Computed values

bare wurtzite ZnO(10-10), surface Zn atom (bonded to 3 O, and to N of the adsorbate; level with the adsorbate-free surface's top heavy atom; one of 2 alike) beside the adsorbed product of the step Zr(NMe2)4 → Zr(NMe2)3* + NMe2*, coverage 0.75 per nm² by HSE06 ΔSCF on r2SCAN+rVV10 geometries (remark: its lab check passed, but had no case like this; its calibration, in a metal, may not carry over; the product may have lower forms) -> Zn 2p3/2 BE (vs. E_vac of the adsorbate-free surface, one-point calibration to experiment) 1026.73 eV